Computed values

| crystal | symmetry | case | theory | result |
|---|---|---|---|---|
| RuP3O9 | P21/c | - | r²SCAN | volume per atom 15.1 Å^3/atom |
| Na7O2I2Cl | I4/mmm | - | r²SCAN | enthalpy of formation -1.53 eV/atom |
| Ta5W4 | I4/mmm | - | r²SCAN | bulk elastic modulus 245 GPa |
| MoNi8 | I4/mmm | - | r²SCAN | C11 387 GPa; C12 112 GPa; C13 200 GPa; C33 315 GPa; C44 142 GPa; C66 58.8 GPa |
| Cs2NaLi2I5 | C2/m | - | r2SCAN+rVV10 | energy separation between the two highest valence bands 0.08 eV |
| Pr3OsI3 | P21/m | 189Os nuclear gamma resonance (NGR) spectrum | r2SCAN+rVV10 | osmium isomer shift δIS (rel. to Ir-189 source) -2.82 mm/s |
| TiPd3Cu | Cmcm | - | r²SCAN | volume per atom 14.2 Å^3/atom |
| ScMoB4 | P6/mmm | - | r²SCAN | Drude plasma energy ħΩ_p 5.68 eV; Fermi-surface rms average of vF 6.21 ×10⁵ m/s; ρ0 × λ 9.99 ×10⁻¹⁶ Ω m²; ωp,min 4.90 eV; largest principal value of ωp 6.04 eV; ρ0λ along the best axis 9.09 ×10⁻¹⁶ Ω m² |